Nb(NH₂)₂F₃ + NH₃ → Nb(NH₂)₃F₂ + HF (gas-phase protonolysis) was studied in collision-limit rate theory on ωB97M-V//ωB97X-D3(BJ) (remark: this method missed its lab check on rates; no saddle was found, and the real rate may be far lower; a second search found a slower path, over a saddle), where its log10 of an upper bound on the reaction probability per collision (100 °C, high-pressure limit) equals -12.9, its log10 of an upper bound on the reaction probability per collision (200 °C, high-pressure limit) equals -10.3, its log10 of an upper bound on the reaction probability per collision (300 °C, high-pressure limit) equals -8.5 and its log10 of an upper bound on the reaction probability per collision (400 °C, high-pressure limit) equals -7.3.
Within LAK on r²SCAN geometries, MgZnO₂:Ga (space group Pmc2₁) with Ga substituting 6.25% of Mg, [Ga_Mg] = 1.3×10²¹ cm⁻³ (ordered alloy, neutral dopants in a periodic supercell, undoped r2SCAN lattice parameters, without SOC) (remark: not checked against measurements) is found to have a Fermi level above the conduction band edge (undoped host with as many electrons in jellium) of 1.086 eV.
An In atom (bonded to 5 O; 3.61 Å from the defect) at an O vacancy with one H 3.4 Å away (charge -1; as H on metal; the missing O was bonded to 2 Ga and 2 Zn; the metals nearest to the vacant site are Zn at 1.3 Å, Zn at 1.6 Å, Ga at 2.3 Å, In at 2.8 Å and Ga at 3.2 Å) in amorphous InGaZnO4 (cooled at 3 K/ps) was studied in r2SCAN (remark: not checked against measurements; a learned potential made the glass; it may ionize in a larger cell; metals trap two of the electrons, and in HSE06 such forms are almost never as stable as charge +1; without the cell's charged background, about 0.2 eV higher per unit of positive charge; with the core hole its sign may differ), where its initial-state In 1s binding-energy shift (relative to its element's mean in the defect-free film) equals 0.26 eV and its initial-state In 1s binding-energy shift (relative to the same atom without the defect) equals -0.02 eV.
Within RPBE, aluminum antimonide (AlSb) (F4̄3m) (under (111)[112̄] shear, all other stress components relaxed) (remark: not checked against measurements) is found to have an engineering shear strain at the peak stress of 31.5 %.
The etch step CH3F(g) → CH3 (on 1 As) + F (on 1 In) (CH3F breaking its C-F bond) on bare InAs(110) (1.57 nm² cell) was studied in HSE06-D3(BJ)//r²SCAN+rVV10 (remark: not checked against measurements), where its adsorption energy before reaction (negative if bound) equals -0.40 eV and its reaction energy (from the separated reactants to the product) equals -1.17 eV.
Within r2SCAN, InGaZnO4 (R3m) with P on 11.1% of the Zn sites (1.4×10²¹ cm⁻³) (crystal with Ga and Zn in separate layers, periodic array of neutral dopants, at the undoped r2SCAN lattice, site symmetry m, no spin-orbit coupling) (remark: not checked against measurements; the host is distorted throughout the cell; another form is close in energy, and other methods may prefer it) is found to have a band velocity relative to the undoped band's (corrected for the array's band folding, at the Fermi surface) of 0.90, a spectral weight kept by the unfolded band (at the Fermi surface) of 87 %, a share of the band on P (at the Fermi surface) of 1.8 % and a share of the band on the replaced atom before doping (at the Fermi surface) of 0.8 %.
Within harmonic transition-state theory on RPBE//rev-vdW-DF2, CH₂CCHNH* dissociating to CH₂CCHN* + H* on Al/Cu-terminated θ-CuAl₂(101) is found to have a log10 of the forward rate constant in s⁻¹ (200 °C) of -6.1, a log10 of the forward rate constant in s⁻¹ (300 °C) of -2.7 and a log10 of the forward rate constant in s⁻¹ (400 °C) of -0.3.
Within LDA on r²SCAN+rVV10 geometries, an isolated slab with 2 metal-atom layers built from bulk ferroelectric Pca21 ZrO₂ in the (001) orientation (polar axis along c, 1×2 cell, 1 O²⁻ moved from the negative to the positive face per 53 Å² cell, face polarity as cut) (remark: not checked against measurements; the film left that phase as it relaxed, and what it became depends on the search; rough, as the bare film leaves this phase) is found to have an energy change from the bare film (per pair of charges put on the faces, negative if favorable) of -1.570 eV.
Al(CH₃)/Rh(100) (periodic surface cell of 1.16 square nanometres) was studied in RPBE//rev-vdW-DF2 (remark: not checked against measurements; lies above a mixture of thinner and denser layers in rev-vdW-DF2), where its mean formation energy per adsorbate (3.4 per nm², against Al(s), CH4(g) and H2(g)) equals -1.35 eV and its mean formation energy per adsorbate (5.2 per nm², against Al(s), CH4(g) and H2(g)) equals -1.35 eV.
A Zn atom (bonded to 3 O; to 4 O without the defect; 2.50 Å from the defect) at an O vacancy holding one H (charge +1; as H on metal; the missing O was bonded to 1 In and 3 Zn; nearest metals Zn at 1.8 Å, Zn at 2.0 Å, In at 2.4 Å, Zn at 2.5 Å and Zn at 3.0 Å) in amorphous indium zinc oxide with an atomic In:Zn ratio of 1:3 was studied in HSE06 on r²SCAN geometries (remark: such values missed their lab check; a learned potential made the glass), where its quadrupole coupling C_Q of ⁶⁷Zn equals 45.4 MHz.
Within r²SCAN on HSE06 geometries, Al_Ga–Zn_Ga in β-gallium(III) oxide (charge +1, spin 1, on the Ga site with 4 O at a mean 1.84 Å and the Ga site with 6 O at a mean 2.00 Å, about C1 symmetry, nucleus: O with 2 Ga at 1.91 to 2.02 Å and 1 Zn at 2.00 Å, 3.13 Å from the atom with the most spin) is found to have a quadrupole coupling eQVzz/h of ¹⁷O of -7.29 MHz and a net spin on the atom (in its Voronoi cell) of 0.611 electrons.
an individual In atom on the (110) surface of Nb was studied in r²SCAN+rVV10, where its distance to the nearest Nb atom (at the easiest hop's saddle) equals 2.88 Å, its height above the clean surface's outermost atom (at the easiest hop's saddle) equals 2.39 Å, its Bader charge (at the easiest hop's saddle) equals -0.07 e and its magnitude of its Hirshfeld spin moment (at the easiest hop's saddle) equals 0.00 μB.
Within r²SCAN-D4/SMD//B3LYP-D4, acid hydrolysis of the Si-O bond in SiF₃-OB(OH)₂ (a borosilicate glass cluster model) with H₃O⁺ in aqueous solution (1 M etchant, 3 more waters treated explicitly, associative channel) (remark: this method missed its lab check; the change with temperature is unreliable; probably too high, as the hydronium must stay beside the bond) is found to have a log10 of the Eyring rate per bond in s⁻¹ (80 °C, 1 mol/L of etchant) of 3.1 and a log10 of the Eyring rate per bond in s⁻¹ (160 °C, 1 mol/L of etchant) of 2.9.
Mg-doped monoclinic ZrO₂ (P21/c) with 3.12% of cation sites doped, charge-compensating O vacancies on 1.56% of O sites and uncompensated O vacancies on a further 1.56% (σ = 0, single SQS configuration, Zr₃₁MgO₆₂) was studied in r2SCAN (remark: not checked against measurements), where its energy relative to the polar Pca21 phase equals -43.1 meV per formula unit.
Within r²SCAN with HSE06 band edges, the Hf_Sr defect in Aurivillius-phase strontium bismuth tantalate (Cmc2₁) (remark: a further charge may be stable) is found to have a highest stable charge of 2 e and a lowest stable charge of 0.00 e.
Within r2SCAN, O on N's site next to interstitial O in beta-Si3N4 (P63/m) (on the N site with 3 Si neighbours at a mean 1.74 Å, net spin 1 μB at charge -2 and 0 μB at charge -3) (remark: one charge is never the lowest (negative U); one vibration describes it poorly; such values missed their lab check) is found to have a Huang Rhys factor (charge -2, from the geometry of charge -3) of 34, an effective phonon energy (charge -2, along the -2/-3 configuration coordinate) of 48 meV, a Huang Rhys factor (charge -3, from the geometry of charge -2) of 37, an effective phonon energy (charge -3, along the -2/-3 configuration coordinate) of 41 meV and an emission width at 0 K (hole capture at charge -3) of 0.50 eV.